Computed values

A defect pair of a substitutional Al impurity at the Si site and a substitutional Sc impurity at the Si site in 4H-SiC (space group P6₃mc, no. 186) (4H polytype, charge -1, spin 1/2, on the hexagonal site of Si and the quasi-cubic site of Si, about Cs symmetry, nucleus: Si with 4 C at 1.85 to 1.91 Å, 3.36 Å from the atom with the most spin, mean of 2 alike) was studied in r2SCAN on HSE06 geometries (remark: the isotropic part lacks core polarization), where its isotropic ²⁹Si hyperfine coupling a equals 1.73 MHz and its axial ²⁹Si hyperfine coupling b (A∥ = a + 2b) equals -0.39 MHz.
A defect pair of substitutional Bi and substitutional Pt in diamond cubic Si (charge 0, spin 1/2, about Cs symmetry, nucleus: Si with 3 Si at 2.34 Å and 1 Bi at 2.62 Å, 4.34 Å from the atom with the most spin, mean of 2 alike) was studied in r2SCAN on HSE06 geometries (remark: the ground state is unsure; the isotropic part lacks core polarization), where its isotropic ²⁹Si hyperfine coupling a equals -13.7 MHz and its axial ²⁹Si hyperfine coupling b (A∥ = a + 2b) equals -4.89 MHz.